DFT results

crystal; method; remark; result
interstitial molecular O₂ in amorphous In-Ga-Zn-O with In:Ga:Zn of 1:2:1; HSE06 (relaxed in HSE06); "a learned potential made the glass; not checked against measurements; it may sooner change its charge at most sites; a lower hop is often missed; one hop doesn't show how mobile it is; the sites that gave a value needn't be typical"; spread (1σ) over sites adjacent to voids in the lowest barrier for an elementary O₂ diffusion step at charge 0 1.02 eV
molecular H₂ interstitial defect in a-InGaZnO₄; HSE06 (relaxed in HSE06); "a learned potential made the glass; not checked against measurements"; spread (1σ) over sites adjacent to voids in the lowest barrier for an elementary H₂ diffusion step at charge 0 0.33 eV